crystal & space group & system & theory & remark & result & measured \\
\hline
Dy2HfO5 & C2/c & - & DFT (r2SCAN) & - & E$_{f}$ -3.8 eV per atom & - \\
monoclinic Os1 Sb1 Te1 & P2$_{1}$/c & - & HSE06, intrinsic part, bands filled at 300 K & - & spin Hall conductivity σ$_{SH}$ from the HSE06 hybrid functional -1 ħ/e S/cm; unconventional spin Hall conductivity (HSE06, spin polarisation along the spin flow) 5 ħ/e S/cm & - \\
B33 ZrNi & Cmcm & (111) surface, no spin & DFT (r2SCAN) & - & E$_{vac}$ − E$_{F}$ 3.9 eV & - \\
monoclinic Pt1 Sc2 Sn1 & P2$_{1}$/m & - & r2SCAN+rVV10 & - & volume per atom 21 Å3/atom & - \\
orthorhombic NaCN$_{2}$H (monosodium cyanamide) & Pbcm & - & DFT (r2SCAN) & - & equilibrium crystal shape (ECS) elongation 1.67; flatness of the equilibrium crystal shape 1.02; relative area of the most exposed facet family in the Wulff construction 26 %; weighted surface energy of the Wulff shape 0.29 J m⁻²; 5 nm particle formation energy -0.321 eV per atom; sphericity Ψ of the equilibrium particle shape 0.906 & - \\
tetragonal Ag1 Al1 Hg2 S4 & I$\bar{4}$2m & - & r2SCAN+rVV10 & - & equilibrium crystal shape (ECS) elongation 1; flatness of the equilibrium crystal shape 1.38; relative area of the most exposed facet family in the Wulff construction 60 %; weighted surface energy of the Wulff shape 0.407 J m⁻²; 5 nm particle formation energy -0.470 eV per atom; sphericity Ψ of the equilibrium particle shape 0.90 & - \\
thortveitite-type Mg2As2O7 & C2/m & - & hybrid DFT (HSE06) & - & calculated smallest direct band-gap energy E$_{g}$,dir 5.58 eV; calculated E$_{g}$ (with SOC) 5.58 eV; density 3.96 g/cm3; ΔE vs. competing phases -4 meV/atom & density = 4.004 g/cm³ (thortveitite type, X-ray density) \\
monoclinic La3 O3 Se1 & C2/m & - & DFT (r2SCAN) & - & E$_{f}$ -3.2 eV per atom & - \\
orthorhombic ordered Sr$_{0.5}$Ca$_{0.5}$Cd$_{2}$ & Imm2 & - & DFT (r2SCAN) & - & calculated energy band gap 0.0 eV & - \\
Cs2GeTe4 & Pnma & - & hybrid DFT (HSE06) & - & calculated smallest direct band-gap energy E$_{g}$,dir 1.02 eV; calculated E$_{g}$ (with SOC) 0.92 eV & - \\
trigonal Ca1 O6 Rh1 Te1 & P312 & - & r2SCAN+rVV10 & the magnetic order is undecided & net spin moment 0.1 Bohr magnetons per atom & - \\
B2 ScIr & Pm-3m & (211) surface & DFT (r2SCAN) & - & surface formation energy 2.3 J m⁻² & - \\
BaPt2SnBi & P21/m & (11-2) surface & r2SCAN+rVV10 & - & E$_{vac}$ − E$_{F}$ 3.8 eV & - \\
rhombohedral Co6 Fe1 & R$\bar{3}$ & (10$\bar{1}$1) facet & DFT (r2SCAN) & - & surface formation energy 2.7 J m⁻² & - \\
monoclinic Cd3 Ga1 Sr2 & Cm & (20$\bar{1}$) facet & RPBE & - & ΔE$_{ads}$ of undissociated N$_{2}$ at the RPBE level -0.13 eV & - \\
AgAlTe2 & I-42d & no spin & r2SCAN+rVV10 & - & E$_{f}$ -0.4 eV per atom & - \\